Formula, Case, Functional, Remark, Result
the aqueous cleavage of the Si-N bond of Si(NHSiH3)(OH)2-NHSiH3 (a cluster model of silicon nitride) by two HF, "3 further explicit waters, etchant at 1 mol/L, its parts already together, associative path", ωB97M-V/C-PCM//B3LYP-D4, this method missed its lab check; ωB97M-V's Si-N barriers are far below those from measured etch rates, largest free energy barrier at 25 °C measured from the reactants or any preceding minimum 43.8 kJ mol⁻¹; log10 of the Eyring rate constant per bond (s⁻¹) at 25 °C and 1 M preassociated etchant 5.1
"wet H₃PO₄ etching of the Si–O bond in Si(CH₃)₂–O of the cyclic organosilicate low-k model Si(CH₃)₂O(SiH₂O)₂, aqueous", "1 M etchant, +3 explicit H2O, direct reaction, no adduct formed", ωB97M-V/C-PCM//B3LYP-D4, this method missed its lab check, largest free energy barrier at 25 °C measured from the reactants or any preceding minimum 110.2 kJ mol⁻¹; lg(k/s⁻¹) per bond from Eyring theory at 25 °C and c(etchant) = 1 mol/L -6.5
Si–Si bond scission by aqueous OH⁻ in SiF₃-Si(SiH₃)₂GeH₃ (SiGe cluster model), "plus 3 explicit H2O, etchant conc. 1 M, proceeding associatively on a path other than the lowest found", ωB97M-V/C-PCM//B3LYP-D4, "this method missed its lab check; rough, as a constrained structure stands in for a saddle", largest free energy barrier at 25 °C measured from the reactants or any preceding minimum 46.2 kJ mol⁻¹
HF₂⁻-induced splitting of WO₂(OH)-OWO₂OH (WO₃ model cluster) at its W–O bond under aqueous conditions, "1 further explicit water, etchant at 1 mol/L, an alternative to the lowest path found, direct path with no adduct", r2SCAN-D4/SMD//B3LYP-D4, "this method missed its lab check; the metal has fewer neighbors than in many solids, so may react far more easily than its film; the metal may hold too few waters; with so few waters the barrier may be far off; ωB97M-V's barriers on metals are below measured ones; forms with a further bridge, which can be much lower, were left out", largest free energy barrier at 25 °C measured from the reactants or any preceding minimum 13.3 kJ mol⁻¹
Si–Ge bond oxidation reaction between Si(OH)₃-GeH₃ (cluster representation of SiGe) and the aqueous H₂O₂/NH₃ system, "multi-step oxidation pathway, 3 extra explicit waters, 1 mol L⁻¹ pre-associated etchant", ωB97M-V/C-PCM//B3LYP-D4, this method missed its lab check; ωB97M-V's barriers for Ge and SiGe are far above those from measured etch rates, largest free energy barrier at 25 °C measured from the reactants or any preceding minimum 57.6 kJ mol⁻¹; log10 of the Eyring rate constant per bond (s⁻¹) at 25 °C and 1 M preassociated etchant 2.7
wet-etch step in which aqueous F⁻ breaks the Ge-H bond of the germanium model cluster GeH(GeH₃)F-H, "explicit solvation by 3 further H2O, 1 mol dm⁻³ etchant, direct mechanism involving no adduct, as an alternative to the lowest route found", r2SCAN-D4/SMD//B3LYP-D4, this method missed its lab check; ωB97M-V's barriers for Ge and SiGe are far above those from measured etch rates, largest free energy barrier at 25 °C measured from the reactants or any preceding minimum 150.1 kJ mol⁻¹
"Ge–O bond-breaking reaction in aqueous HF₂⁻ etching of SiGe oxide, modeled by the Ge(OH)F₂-OSiH₃ cluster", "plus 3 explicit H2O, etchant conc. 1 M, proceeding associatively on a path other than the lowest found", r2SCAN-D4/SMD//B3LYP-D4, "this method missed its lab check; rough, as a constrained structure stands in for a saddle", largest free energy barrier at 25 °C measured from the reactants or any preceding minimum 41.8 kJ mol⁻¹
aqueous cleavage of the Ti-N bond of Ti(OOH)(OH)2-NHTi(OH)3 (a cluster model of titanium nitride in peroxide) by HF, "3 additional explicit waters, etchant concentration 1 mol/L, via initial coordination of the entering group to the metal", ωB97M-V/SMD//B3LYP-D4, "this method missed its lab check; the metal has fewer neighbors than in many solids, so may react far more easily than its film; the metal may hold too few waters; ωB97M-V's barriers on metals are below measured ones; forms with a further bridge, which can be much lower, were left out", largest free energy barrier at 25 °C measured from the reactants or any preceding minimum 24.0 kJ mol⁻¹; lg(k/s⁻¹) per bond from Eyring theory at 25 °C and c(etchant) = 1 mol/L 8.6
aqueous oxidation of the Ge-Ge bond of Ge(OGeH3)(GeH3)2-GeH3 (a cluster model of germanium under its native oxide) by HO2⁻, "3 extra explicit H2O, [etchant] = 1 M, multistep oxidation pathway", LC-ωPBE-D3(BJ)/SMD//B3LYP-D4, this method missed its lab check; ωB97M-V's barriers for Ge and SiGe are far above those from measured etch rates, largest free energy barrier at 25 °C measured from the reactants or any preceding minimum 106.2 kJ mol⁻¹; lg(k/s⁻¹) per bond from Eyring theory at 25 °C and c(etchant) = 1 mol/L -5.8
H₃PO₄ attack on an In(OH)₂(H₂O)-NH₂ cluster representing InN with In–N bond rupture in aqueous medium, "1 M etchant, 3 extra explicit solvent waters, competing path to the lowest found, bond from metal to incoming group forms first", ωB97M-V/SMD//B3LYP-D4, "this method missed its lab check; the metal has fewer neighbors than in many solids, so may react far more easily than its film; the metal may hold too few waters; ωB97M-V's barriers on metals are below measured ones", largest free energy barrier at 25 °C measured from the reactants or any preceding minimum 61.2 kJ mol⁻¹
"aqueous oxidation of the Si-C bond in Si(OH)F₂-CH₂SiH₃, a cluster model of SiC or SiCO, by H₂O₂", "3 extra explicit H2O, [etchant] = 1 M, multistep oxidation pathway", ωB97M-V/C-PCM//B3LYP-D4, "this method missed its lab check; probably too high, as this functional overestimates saddles with a long O-O bond", largest free energy barrier at 25 °C measured from the reactants or any preceding minimum 134.2 kJ mol⁻¹; lg(k/s⁻¹) per bond from Eyring theory at 25 °C and c(etchant) = 1 mol/L -10.7
aqueous-phase reaction of two molecules of HF with the low-k SiCOH model cluster Si(OSiH₃)(CH₃)₂–OSiH₃ that breaks the Si–O bond, "direct mechanism with no adduct intermediate, 3 additional explicit waters, preformed etchant complex at 1 mol/L", LC-ωPBE-D3(BJ)/SMD//B3LYP-D4, this method missed its lab check, largest free energy barrier at 25 °C measured from the reactants or any preceding minimum 80.9 kJ mol⁻¹; log10 of the Eyring rate constant per bond (s⁻¹) at 25 °C and 1 M preassociated etchant -1.4
OH⁻-induced splitting of WO₂(OH)-OWO₂OH (WO₃ model cluster) at its W–O bond under aqueous conditions, "extra explicit H2O: 2, etchant: 1 mol/L, reaction type: hydrolysis", r2SCAN-D4/SMD//B3LYP-D4, "this method missed its lab check; rough, as its top isn't a saddle; the metal has fewer neighbors than in many solids, so may react far more easily than its film; the metal may hold too few waters; ωB97M-V's barriers on metals are below measured ones; forms with a further bridge, which can be much lower, were left out", largest free energy barrier at 25 °C measured from the reactants or any preceding minimum 26.3 kJ mol⁻¹; lg(k/s⁻¹) per bond from Eyring theory at 25 °C and c(etchant) = 1 mol/L 8.2
the aqueous cleavage of the Si-N bond of Si(OH)3-NH2 (a cluster model of silicon nitride) by NH3, "3 further explicit waters, etchant at 1 mol/L, associative path", LC-ωPBE-D3(BJ)/SMD//B3LYP-D4, this method missed its lab check; ωB97M-V's Si-N barriers are far below those from measured etch rates, largest free energy barrier at 25 °C measured from the reactants or any preceding minimum 53.6 kJ mol⁻¹; lg(k/s⁻¹) per bond from Eyring theory at 25 °C and c(etchant) = 1 mol/L 3.4
the aqueous oxidation of the Si-Ge bond of Si(GeH3)2(OH)-GeH3 (a cluster model of SiGe) by H2SO5, "3 further explicit waters, etchant at 1 mol/L, its parts already together, multistep oxidation", LC-ωPBE-D3(BJ)/SMD//B3LYP-D4, this method missed its lab check; ωB97M-V's barriers for Ge and SiGe are far above those from measured etch rates, largest free energy barrier at 25 °C measured from the reactants or any preceding minimum 93.6 kJ mol⁻¹; log10 of the Eyring rate constant per bond (s⁻¹) at 25 °C and 1 M preassociated etchant -3.6
"aqueous oxidation of the Si-H bond of Si(OH)-H on an edge of a ten-atom cage cut from silicon and capped with H, as on a (100) face (a cluster model of silicon) by peracetic acid with HF", "3 additional explicit waters, 1 M preassociated etchant, alternative (not the lowest) path, one-step oxidation", LC-ωPBE-D3(BJ)/SMD//B3LYP-D4, this method missed its lab check, largest free energy barrier at 25 °C measured from the reactants or any preceding minimum 137.9 kJ mol⁻¹
scission of the germanium–oxygen bond in Ge(OH)F₂-OSiH₃ (a molecular model for the oxide of SiGe) by H₃PO₄ in water, "plus 3 explicit H2O, etchant conc. 1 M, proceeding associatively on a path other than the lowest found", ωB97M-V/SMD//B3LYP-D4, this method missed its lab check, largest free energy barrier at 25 °C measured from the reactants or any preceding minimum 44.8 kJ mol⁻¹
the aqueous cleavage of the Si-O bond of Si(OH)3-OPO(OH)2 (a cluster model of phosphosilicate glass) by water (helped by NH3), "3 further explicit waters, etchant at 1 mol/L, associative path", ωB97M-V/C-PCM//B3LYP-D4, this method missed its lab check, largest free energy barrier at 25 °C measured from the reactants or any preceding minimum 44.3 kJ mol⁻¹; lg(k/s⁻¹) per bond from Eyring theory at 25 °C and c(etchant) = 1 mol/L 5.0
H₃PO₄ attack on a Sn(OH)F₂-OSn(OH)₃ cluster representing SnO₂ with Sn–O bond rupture in aqueous medium, "3 additional explicit waters, etchant concentration 1 mol/L, via initial coordination of the entering group to the metal", LC-ωPBE-D3(BJ)/SMD//B3LYP-D4, "this method missed its lab check; rough, as its top isn't a saddle; the metal has fewer neighbors than in many solids, so may react far more easily than its film; the metal may hold too few waters; ωB97M-V's barriers on metals are below measured ones; forms with a further bridge, which can be much lower, were left out", largest free energy barrier at 25 °C measured from the reactants or any preceding minimum 51.8 kJ mol⁻¹; lg(k/s⁻¹) per bond from Eyring theory at 25 °C and c(etchant) = 1 mol/L 3.7
aqueous cleavage of the B-O bond of BF₂-OSi(OH)₃ (a cluster model of borosilicate glass) by OH⁻ with N(CH₃)₄⁺, "associative route in 1 M pre-associated etchant with 3 extra explicit solvent waters, an alternative to the lowest-lying route located", r2SCAN-D4/SMD//B3LYP-D4, "this method missed its lab check; rough, as a constrained structure stands in for a saddle", largest free energy barrier at 25 °C measured from the reactants or any preceding minimum 97.0 kJ mol⁻¹
the aqueous cleavage of the Si-Ge bond of Si(GeH3)2(OH)-GeH3 (a cluster model of SiGe) by water (helped by NH3), "3 further explicit waters, etchant at 1 mol/L, direct path with no adduct", r2SCAN-D4/SMD//B3LYP-D4, this method missed its lab check; ωB97M-V's barriers for Ge and SiGe are far above those from measured etch rates, largest free energy barrier at 25 °C measured from the reactants or any preceding minimum 44.4 kJ mol⁻¹; lg(k/s⁻¹) per bond from Eyring theory at 25 °C and c(etchant) = 1 mol/L 5.0
breaking of the germanium-germanium bond in GeH₂(GeH₃)-GeH₃ (a molecular model of germanium) by the HF₂⁻ ion in water, "etchant 1 mol dm⁻³, 1 additional explicit solvent water, direct route with no adduct", PBE0-D3(BJ)/SMD//B3LYP-D4, this method missed its lab check; a lower path may exist; with so few waters the barrier may be far off; ωB97M-V's barriers for Ge and SiGe are far above those from measured etch rates, largest free energy barrier at 25 °C measured from the reactants or any preceding minimum 151.4 kJ mol⁻¹; lg(k/s⁻¹) per bond from Eyring theory at 25 °C and c(etchant) = 1 mol/L -13.7
HCl attack on a Ti(OH)F₂-OTi(OH)₃ cluster representing TiO₂ with Ti–O bond rupture in aqueous medium, "3 additional explicit water molecules, 1 M preassociated etchant, incoming ligand binds to the metal first", r2SCAN-D4/SMD//B3LYP-D4, "this method missed its lab check; the vibrations don't confirm a saddle; the metal has fewer neighbors than in many solids, so may react far more easily than its film; the metal may hold too few waters; ωB97M-V's barriers on metals are below measured ones; forms with a further bridge, which can be much lower, were left out", "activation free energy at 25 °C (largest rise from the reactants or any earlier minimum, on or off the pathway) 52.6 kJ mol⁻¹; log10 of the Eyring rate constant per bond (s⁻¹) at 25 °C and 1 M preassociated etchant 3.6"
"H₃PO₄-assisted Si(NH₂)₃-NHSiH₃ + H2O reaction (aqueous Si–N cleavage, silicon nitride cluster model)", "plus 3 explicit H2O, etchant conc. 1 M, proceeding associatively on a path other than the lowest found", ωB97M-V/SMD//B3LYP-D4, this method missed its lab check; ωB97M-V's Si-N barriers are far below those from measured etch rates, largest free energy barrier at 25 °C measured from the reactants or any preceding minimum 35.9 kJ mol⁻¹
aqueous oxidation of the Si-Si bond of SiH(OSiH3)(SiH3)-SiH3 (a cluster model of silicon's native oxide) by H2SO5, "multi-step oxidation pathway, 3 extra explicit waters, 1 mol L⁻¹ pre-associated etchant", LC-ωPBE-D3(BJ)/SMD//B3LYP-D4, this method missed its lab check, largest free energy barrier at 25 °C measured from the reactants or any preceding minimum 121.6 kJ mol⁻¹; log10 of the Eyring rate constant per bond (s⁻¹) at 25 °C and 1 M preassociated etchant -8.5
Si-H bond scission in Si(SiH₃)F₂-H by OH⁻ and N(CH₃)₄⁺ in aqueous solution (model of silicon), "associative route in 1 M pre-associated etchant with 3 extra explicit solvent waters, an alternative to the lowest-lying route located", LC-ωPBE-D3(BJ)/SMD//B3LYP-D4, "this method missed its lab check; rough, as a constrained structure stands in for a saddle", largest free energy barrier at 25 °C measured from the reactants or any preceding minimum 75.7 kJ mol⁻¹
breaking of the germanium-germanium bond in GeH₂(GeH₃)-GeH₃ (a molecular model of germanium) by the OH⁻ ion in water, "no added explicit waters, c(etchant) = 1 mol dm⁻³, via an associative pathway", LC-ωPBE-D3(BJ)/SMD//B3LYP-D4, this method missed its lab check; with so few waters the barrier may be far off; ωB97M-V's barriers for Ge and SiGe are far above those from measured etch rates, largest free energy barrier at 25 °C measured from the reactants or any preceding minimum 87.6 kJ mol⁻¹; lg(k/s⁻¹) per bond from Eyring theory at 25 °C and c(etchant) = 1 mol/L -2.6
aqueous-phase acidic hydrolysis of the silicon–nitrogen bond by H₃O⁺ in silicon nitride modeled as the Si(NH₂)₃-NH₂ cluster, "extra explicit waters: 4, etchant: 1 M, mechanism: associative", r2SCAN-D4/SMD//B3LYP-D4, this method missed its lab check; ωB97M-V's Si-N barriers are far below those from measured etch rates, largest free energy barrier at 25 °C measured from the reactants or any preceding minimum 41.9 kJ mol⁻¹; lg(k/s⁻¹) per bond from Eyring theory at 25 °C and c(etchant) = 1 mol/L 5.5
HF₂⁻-induced splitting of Zr(OH)₃-OZr(OH)₃ (ZrO₂ model cluster) at its Zr–O bond under aqueous conditions, "6 additional explicit waters, etchant concentration 1 mol/L, via initial coordination of the entering group to the metal", r2SCAN-D4/SMD//B3LYP-D4, "this method missed its lab check; the metal has fewer neighbors than in many solids, so may react far more easily than its film; the metal may hold too few waters; ωB97M-V's barriers on metals are below measured ones; forms with a further bridge, which can be much lower, were left out", largest free energy barrier at 25 °C measured from the reactants or any preceding minimum 51.9 kJ mol⁻¹; lg(k/s⁻¹) per bond from Eyring theory at 25 °C and c(etchant) = 1 mol/L 3.7
"Si(OSiH₃)(OH)F-OSiH₃ + NH₄⁺/F⁻ (aqueous Si–O cleavage, SiO₂ cluster model)", "associative route in 1 M pre-associated etchant with 3 extra explicit solvent waters, an alternative to the lowest-lying route located", LC-ωPBE-D3(BJ)/SMD//B3LYP-D4, this method missed its lab check, largest free energy barrier at 25 °C measured from the reactants or any preceding minimum 75.9 kJ mol⁻¹
the aqueous cleavage of the Si-N bond of Si(NH2)2(OH)-N(SiH3)2 (a cluster model of silicon nitride) by water (helped by NH3), "3 further explicit waters, etchant at 1 mol/L, an alternative to the lowest path found, associative path", LC-ωPBE-D3(BJ)/SMD//B3LYP-D4, this method missed its lab check; ωB97M-V's Si-N barriers are far below those from measured etch rates, largest free energy barrier at 25 °C measured from the reactants or any preceding minimum 96.6 kJ mol⁻¹
B-O bond of BF₂-OSi(OH)₃ (model cluster of borosilicate glass) cleaved in water by HF with added H₃PO₄, "associative mechanism, 3 additional explicit waters, preformed etchant complex at 1 mol/L", LC-ωPBE-D3(BJ)/SMD//B3LYP-D4, "this method missed its lab check; rough, as its top isn't a saddle", largest free energy barrier at 25 °C measured from the reactants or any preceding minimum 87.9 kJ mol⁻¹; log10 of the Eyring rate constant per bond (s⁻¹) at 25 °C and 1 M preassociated etchant -2.6